* La2ScInO6 (Fm-3m, #225): revPBE calculated minimum vertical band gap 2.779 eV
* KLaSn2O6 (P4/mmm): PBE calculated minimum vertical band gap 1.696 eV